compound & space group & case & theory & remark & result \\
\hline
SrHfC₃N₆ & No. 146 & +2.25% shear strain between [0001] and [1-100] & PBEsol & - & energy relative to the unstrained cell 0.583 meV/atom; shear stress 0.516 GPa \\
CdPbSeTe & No. 156 & - & revPBE+D3(BJ) & - & electron effective mass 0.35 electron masses \\
Hf₃NbC₄ & No. 221 & - & MACE-MPA-0 (machine-learned potential) & - & bulk modulus 296 GPa \\
Fe5Cu3 & I4/mmm & - & EAM (force field) & - & volume 12 Å³ per atom \\
bulk Janus 3R-MoSSe & - & +1% uniaxial strain along [11-20] & r²SCAN & doubtful & electron effective mass 0.61 electron masses \\
InGa6P2Sb5 & R3m & - & PBEsol & - & density 5.312 g/cm³; mean distance to the nearest neighbour 2.544 Å; lattice constant a 4.229 Å; lattice constant c 72.88 Å; mean distance from the P site to its 4 nearest neighbours 2.485 Å \\
In₂GaAlN₄ & No. 156 & -0.5% biaxial strain in the (0001) plane & PBE & - & electron effective mass 0.10 electron masses \\
ordered Mg₀.₅Zn₀.₅F₂ & No. 65 & -1.6% uniaxial strain along [010] & PET-MAD-S 1.6 (machine-learned potential) & - & lowest optical phonon at the zone centre (negative if imaginary) 70.06 cm⁻¹ \\